Calculated properties

Q: What does r²SCAN + T-matrix and Boltzmann transport give for Al on C's site in 4H-SiC (P63mc) (4H polytype, hexagonal (h) C site, charge +1, 2 unpaired electrons, no free-carrier scattering, 1e20 defects/cm³, 300 K, relaxation-time approximation) (remark: this method missed its lab check on dopants that give free carriers; the defect's scattering is probably a little low; leaves out scattering by the defect's spin or reorientation)?
A: The phonon frequency at 50% cumulative lattice thermal conductivity is 2.4 THz and the phonon MFP at 50% thermal conductivity accumulation is 2400 nm.

Q: What does PBEsol (partly with r²SCAN force constants) + T-matrix and Boltzmann transport give for the point defect N(C) in diamond (C) (neutral, 1 unpaired electron, 1e20 defects/cm³, 300 K, relaxation-time approximation) (remark: the same calculation in r2SCAN missed its lab check; leaves out scattering by the defect's spin or reorientation; from a small supercell, whose images affect the defect strongly)?
A: The phonon frequency at 50% cumulative lattice thermal conductivity is 8.1 THz and the phonon MFP at 50% thermal conductivity accumulation is 920 nm.